DFT results

Task: estimate the PBE result for a neutral Ag$_{\mathrm{S}}$ center (site 2 of 3) in AgLa$_{3}$GeS$_{7}$ (P6$_{3}$) (24-atom cell).
Answer: maximum atomic displacement in the host lattice 0.262 Å

Q: What does PBEsol give for an I$_{\mathrm{Te}}$ center in a sheet of BiSbSe$_{2}$Te (25% I) (remark: doubtful: the moment doesn't fit the electron count, so bands are partly filled on this k-mesh)?
A: The total spin moment per cell is 0.552 Bohr magnetons and the highest spin magnetic moment among all atomic sites is 0.033 Bohr magnetons.

Q: What does MACE-MPA-0 (machine-learned potential) give for AlIn$_{2}$Sc$_{2}$N$_{5}$ (C2/m)?
A: The bulk modulus B is 184 GPa.

Q: What does HSE06@PBE give for a (11$\bar{2}$0)-oriented surface of ZnHgS$_{2}$ (R3m) (5.9 Å film)?
A: The theoretical band gap is 2.53 eV.

Measurements on Al (phase not stated) find a work function of 4.28 eV (electrode, literature value used for barrier calculation).
Task: estimate the PBEsol result for a (0001)-oriented surface of dhcp aluminum (P6$_{3}$/mmc) (11.7 Å film).
Answer: vacuum work function 3.97 eV

Q: What does PBEsol give for a (001)-oriented surface of MnP-type chromium monophosphide (5.9 Å film) (remark: doubtful)?
A: The surface energy γ is 2.66 J m⁻².

In experiments on HAlO2 (boehmite, Cmcm), the mean surface energy is 0.5 J/m² (surface enthalpy).
Task: estimate the MACE-MPA-0 (machine-learned potential) result for a (010)-oriented surface of α-HAlO$_{2}$ (4.3 Å film).
Answer: surface energy γ 1.40 J m⁻²

Task: estimate the PBE result for the (010) surface of Sc2TaNbO8 (Cmmm) (10.4 Å film).
Answer: electron affinity (EA) 5.03 eV

Task: estimate the PBE result for a neutral Vac$_{\mathrm{As}}$ center (next to 1 Ga and 3 In) in GaInAs$_{2}$ (R3m) (32-atom cell).
Answer: average nearest-neighbor outward relaxation at the defect site -0.163 Å and maximum atomic displacement in the host lattice 0.298 Å

Task: estimate the rVV10 result for a neutral Vac$_{\mathrm{Mo}}$ center (next to 2 Mo, 1 Se and 5 Te) in a sheet of Mo$_{3}$WSe$_{2}$Te$_{6}$ (24-atom cell, from the pure elements).
Answer: formation energy E$_{f}$ 2.12 eV

Q: What does LDA give for Hf$_{2}$CaSrO$_{4}$F$_{4}$ (Pm)?
A: The theoretical band gap is 4.50 eV.

Q: What does RPBE give for a neutral Vac$_{\mathrm{As}}$ center in Ga$_{4}$AsN$_{3}$ (P$\bar{4}$3m) (32-atom cell, from the pure elements) (remark: doubtful: it includes the strain energy of another functional's geometry)?
A: The formation energy E$_{f}$ is -0.46 eV.

Q: What does SCAN give for a neutral In$_{\mathrm{Ga}}$ center in MgGaInO$_{4}$ (R3m) (28-atom cell, from the pure elements) (remark: doubtful: it includes the strain energy of another functional's geometry)?
A: The formation energy E$_{f}$ is 0.98 eV.

In the lab, undoped AlP (F-43m) shows a band gap of 2.45 eV (300 K, indirect).
Q: What does HSE06 give for an As$_{\mathrm{P}}$ center in aluminium phosphide (Imm2) (under -1% of biaxial strain in the (110) plane, 1 in 16)?
A: The theoretical widest gap in the density of states around E$_{F}$ is 2.062 eV and the theoretical E$_{gap}$ (HOMO-LUMO) is 2.062 eV.

Q: What does r2SCAN give for the (100) surface of LaPd2Ge2 (I4/mmm) (8.7 Å film)?
A: The density of states within about 0.2 eV of the Fermi energy is 0.577 states/eV per atom.

Q: What does PBE give for a neutral Vac$_{\mathrm{N}}$ center in AlGaNAs (R3m) (28-atom cell, from the pure elements)?
A: The formation energy E$_{f}$ is 0.51 eV.